HISS+SOC predicts that Pb5S4Se (R-3m, #166) has a theoretical smallest valence-to-conduction band gap at the same k-point of 0.362 eV.

HISS predicts that Ta2ZnN4 (Fd-3m, #227) has a theoretical smallest valence-to-conduction band gap at the same k-point of 1.662 eV and a harmonic mean of the directional hole effective masses of 0.426 mₑ.

DFT-r2SCAN gives ZnSiN2 (R-3m, #166) (under uniaxial strain of +1.5% in the [0001] direction) a theoretical smallest valence-to-conduction band gap at the same k-point of 3.409 eV.

DFT-r2SCAN predicts that Ca2SrBaSb2O (I4mm, #107) ((001) biaxial strain, ε = -3.6%) has a theoretical smallest valence-to-conduction band gap at the same k-point of 0.851 eV.